Calculated properties

Ga3InN4 (C2/m); SevenNet-l3i5 (machine-learned potential); cell volume per atom: 11 Å³ per atom
Ge5Si11 (Pm); PET-OMAD-S (machine-learned potential); cell volume per atom: 21 Å³ per atom